Simulation summary

According to DFT (r2SCAN), the Ti_Ru substitutional defect at the coincidence interface between RuAl(110) and O-terminated SiO2(0001) (α-quartz) (one solute per 1.26 nm² of interface, lattice-matched at 10:6 surface cells with a 0° twist, mismatch strain of 1.1% and -1% taken up by SiO2) (remark: not checked against measurements; an idealized interface, with no sites tried inside the SiO2; the partner has distorted; may not be fully relaxed; the host has moments that may be an artifact; the interface was relaxed in a higher electronic state; the conductor would break within itself first; the fracture surfaces are metastable; the bare oxygen-rich face may have a lower form) has a free surface segregation energy, bulk RuAl substitutional site → RuAl fracture surface (negative when surface-bound) of -2.21 eV.